Within HSE06+D3(BJ), C6H2F4 (P21/c) (at 4 GPa) (remark: without LO-TO splitting) is found to have a highest-frequency Γ mode without LO–TO splitting of 3314 cm-1.

CoRhAl4 (Cmmm) was studied in PET-OMat-S (machine-learned potential) (remark: without LO-TO splitting), where its highest-frequency Γ mode without LO–TO splitting equals 422 cm-1.